Computed values

SevenNet-0 (machine-learned potential) predicts that the indium aluminum antimonide In6AlSb7 [R3m] has a formation energy of -0.12 eV per atom.

hybrid DFT (HSE06) gives Hf2Cr3Si [P63/mmc] (remark: doubtful: it includes the strain energy of another functional's geometry) a formation energy of 0.20 eV per atom.

DFT (r2SCAN) gives the Ni-Au-Ag-Sn compound NiAuAgSn2 [P3m1] a formation energy of 0.04 eV per atom.

DFT (PBEsol) predicts that CsMg3ZnSbAs2 [Pmm2] has a formation energy of -0.49 eV per atom.

PET-OMAD-S (machine-learned potential) predicts that BaZnHgGa2 [Imm2] has a formation energy of -0.38 eV per atom.

DFT (PBEsol) predicts that the lead zinc sulfide Pb3Zn5S8 [P3m1] has a formation energy of -0.58 eV per atom.

DFT (r2SCAN) gives Ba2AlSiP [P21/m] a formation energy of -0.76 eV per atom.

DFT (PBEsol) gives the mercury zinc telluride Hg2ZnTe3 [I4/mmm] a formation energy of -0.08 eV per atom.

r²SCAN+rVV10 predicts that the lanthanum iron germanide La3Fe2Ge2 [Immm] has a formation energy of -0.31 eV per atom.

SevenNet-0+D3(BJ) (machine-learned potential) predicts that the strontium vanadium nitride Sr3VN3 [Cmcm] has a formation energy of -1.00 eV per atom.

DFT (r2SCAN) gives the strontium tin oxide Sr3Sn2O7 [Cmcm] a formation energy of -2.61 eV per atom.

PET-OMat-S (machine-learned potential) gives Zr4Ni4Si3Ge [Pm] a formation energy of -0.88 eV per atom.

MS1 predicts that WSnS2Se2 [R3m] (remark: doubtful: it includes the strain energy of another functional's geometry) has a formation energy of -0.21 eV per atom.

DFT (LDA) gives the hafnium zirconium vanadium nitride HfZrV2N4 [R3m] (remark: doubtful: it includes the strain energy of another functional's geometry) a formation energy of -1.93 eV per atom.

PET-OMAD-S (machine-learned potential) gives NbW3Se6Te2 [P3m1] (remark: doubtful: it includes the strain energy of another functional's geometry) a formation energy of -0.51 eV per atom.

DFT (PBEsol) gives the Hf-Ru-Ag compound Hf4RuAg3 [P4/mmm] a formation energy of -0.16 eV per atom.

SOGGA gives the Fe-Pt-Cd compound FePt3Cd2 [P4/mmm] a formation energy of -0.25 eV per atom.

DFT (r2SCAN) predicts that rhombohedral BaBiO3 has a formation energy of -2.03 eV per atom.

GAM predicts that the Ti-Cu-Al compound TiCu3Al2 [P63/mmc] has a formation energy of -0.16 eV per atom.

MACE-MPA-0 (machine-learned potential) gives the Nb-Mn compound Nb2Mn [I4/mmm] a formation energy of -0.08 eV per atom.

DFT (r2SCAN) predicts that the cobalt scandium oxide CoSc2O [R-3m] has a formation energy of -1.53 eV per atom.

hybrid DFT (HSE06) predicts that MoAl5 [P6322] has a formation energy of -0.28 eV per atom.

DFT (PBEsol) predicts that the Cr-Pt-Zn compound CrPt12Zn3 [P4/mmm] has a formation energy of -0.31 eV per atom.

DFT (PBEsol) predicts that the Ag-In compound Ag7In2 [P-3m1] has a formation energy of -0.04 eV per atom.

SCAN+rVV10 predicts that BaGa2Se2Te2 [Cccm] has a formation energy of -1.01 eV per atom.

DFT (r2SCAN) predicts that the vanadium niobium carbide V2Nb2C3 [C2/m] has a formation energy of -0.64 eV per atom.

rev-vdW-DF2 gives kesterite Cu2ZnSnSe4 (remark: doubtful: it includes the strain energy of another functional's geometry) a formation energy of -0.37 eV per atom. Experimentally, Cu2ZnSnSe4 (I-4) has a formation enthalpy of -391.91 kJ/mol, or -0.50773 eV/atom (298 K, calorimetry from elements).

SOGGA gives GeSeTe [Immm] (remark: doubtful: it includes the strain energy of another functional's geometry) a formation energy of -0.05 eV per atom.

DFT (LDA) gives the Mg-Pd-Zn-Cd compound Mg6Pd8ZnCd [Cmmm] (remark: doubtful: it includes the strain energy of another functional's geometry) a formation energy of -0.69 eV per atom.

DFT (r2SCAN) gives the calcium oxide CaO2 [I4/mmm] a formation energy of -2.08 eV per atom. Experimentally, CaO2 (I4/mmm) has a formation enthalpy of -661 kJ/mol (298 K).

DFT (PBEsol) gives In2Ga3P5 [Imm2] a formation energy of -0.31 eV per atom.

DFT (PBEsol) predicts that the palladium platinum silicide PdPtSi [P4/nmm] has a formation energy of -0.72 eV per atom.